* BaLaPd₂P₂ (P2₁): DFT-r2SCAN vF (rms) 2.81 10⁵ m/s
* KHfSe₂ (P6₃/mmc): DFT-r2SCAN vF (rms) 5.79 10⁵ m/s, intermediate plasma frequency ωp normalized to the smallest ωp 3.6
* Chevrel-phase YMo₆S₈ (R3̄): DFT-r2SCAN vF (rms) 2.06 10⁵ m/s, largest plasma frequency divided by the smallest 2.03
* FeIr₄Zn₃ (Im3̄m): DFT-r2SCAN vF (rms) 5.93 10⁵ m/s
* Ti₂Mn₃PtC (P4/mmm): DFT-r2SCAN vF (rms) 3.49 10⁵ m/s, majority-spin plasma frequency squared minus minority-spin plasma frequency squared -0.3 eV²
* SrN (C2/m): DFT-r2SCAN vF (rms) 2.26 10⁵ m/s, ratio of the largest to the intermediate plasma frequency (r2SCAN) 1.6
* SrNiSn₄ (Cmcm): DFT-r2SCAN vF (rms) 6.45 10⁵ m/s, largest plasma frequency divided by the smallest 1.09
* Sr₆AgInN₂ (P6̄m2): DFT-r2SCAN vF (rms) 2.41 10⁵ m/s
* ScNi4Be8 (I4/mmm): DFT-r2SCAN vF (rms) 4.44 10⁵ m/s, largest plasma frequency divided by the smallest 1.35
* shandite-type Pd₃Pb₂Se₂: DFT-r2SCAN vF (rms) 2.92 10⁵ m/s, intermediate plasma frequency ωp normalized to the smallest ωp 1.0
* D024 HfPt₃ (P6₃/mmc): DFT-r2SCAN vF (rms) 5.62 10⁵ m/s
* Hg2TaS2 (R-3m): DFT-r2SCAN vF (rms) 3.45 10⁵ m/s, r2SCAN mean in-plane plasma frequency ωp,∥ 3.47 eV
* Ba₅TlGe₂ (I4/mcm): DFT-r2SCAN vF (rms) 2.50 10⁵ m/s
* Mn₃B₄ (Immm): DFT-r2SCAN vF (rms) 4.28 10⁵ m/s, majority-spin plasma frequency squared minus minority-spin plasma frequency squared 5.6 eV²
* BaTiCuAs₂ (I4̄m2): DFT-r2SCAN vF (rms) 2.59 10⁵ m/s, intermediate plasma frequency ωp normalized to the smallest ωp 1.6
* tetradymite-type Hf₂PTe₂: DFT-r2SCAN vF (rms) 7.07 10⁵ m/s, r2SCAN mean in-plane plasma frequency ωp,∥ 4.65 eV
* IrIn₃ (P4₂/mnm): DFT-r2SCAN vF (rms) 4.46 10⁵ m/s
* Mn₂AuZn (Fm3̄m): DFT-r2SCAN vF (rms) 6.07 10⁵ m/s
* Th₂Al₂C₃ (Pnnm): DFT-r2SCAN vF (rms) 1.67 10⁵ m/s
* potarite (PdHg): DFT-r2SCAN vF (rms) 11.10 10⁵ m/s, intermediate plasma frequency ωp normalized to the smallest ωp 1.0
* CaNi₅ (P6/mmm): DFT-r2SCAN vF (rms) 3.41 10⁵ m/s, majority-spin plasma frequency squared minus minority-spin plasma frequency squared 2.7 eV²
* SrNiIn₄ (Cmcm): DFT-r2SCAN vF (rms) 7.65 10⁵ m/s, largest plasma frequency divided by the smallest 1.50
* LiCuTi₂O₃ (P4/mmm): DFT-r2SCAN vF (rms) 4.68 10⁵ m/s
* CsPt₃Pb₃ (R3̄m): DFT-r2SCAN vF (rms) 4.58 10⁵ m/s, intermediate plasma frequency ωp normalized to the smallest ωp 1.0